{"compound": "AgZnGaSe3", "space_group": "No. 8", "method": "Boltzmann equation in r²SCAN+rVV10", "share of the lattice thermal conductivity that is tunnelling between modes in r2SCAN with dispersion forces at 300 K [%]": 5.62, "ratio of the best direction's lattice thermal conductivity to the worst's at 300 K by the Boltzmann equation in r2SCAN": 1.59, "lattice thermal conductivity in its worst direction at 300 K by the Boltzmann equation in r2SCAN [W/(m K)]": 1.47, "mean width of the phonons, as a share of their frequency, in r2SCAN with dispersion forces at 300 K [%]": 3.4, "mean lattice thermal conductivity at 300 K by the Boltzmann equation in r2SCAN [W/(m K)]": 1.84}
{"compound": "Ga2SnTe", "space_group": "No. 122", "method": "DFT (r2SCAN)", "electron-phonon coupling λ with 0.1 holes per atom in r2SCAN": 0.58, "logarithmic mean energy of the phonons that couple with 0.1 holes per atom in r2SCAN [meV]": 9.4, "superconducting temperature by anisotropic theory with 0.1 holes per atom in r2SCAN [K]": 1.9, "superconducting temperature with 0.1 holes per atom in r2SCAN [K]": 1.9}
{"compound": "Sr3TaSb3O", "space_group": "No. 62", "method": "strained cells' stresses (r²SCAN+rVV10)", "longitudinal modulus, as AMSET was given it [GPa]": 58}
{"compound": "LaPd2Al2", "space_group": "P4/nmm", "method": "r²SCAN, for the best-conducting or the mean polarisation", "remark": "above a zero of ε1 at 3.17 eV that is too damped to count", "energy of the lowest plasmon for the best-conducting or the mean polarisation [eV]": 12.22}
{"compound": "W3Al", "space_group": "Pm-3n", "method": "DFT (r2SCAN)", "volume [Å³ per atom]": 15.3}
{"compound": "In2Si2O7", "space_group": "No. 12", "method": "hybrid DFT (HSE06)", "computed band gap [eV]": 4.77}
{"compound": "HT-TiPtGe", "space_group": "No. 62", "method": "DFT (r2SCAN)", "formation energy [eV per atom]": -0.84}
{"compound": "Li2PbGeS4", "space_group": "No. 121", "method": "r²SCAN+rVV10", "computed band gap [eV]": 2.61, "experimental value": "band gap 2.41 eV (tetragonal)"}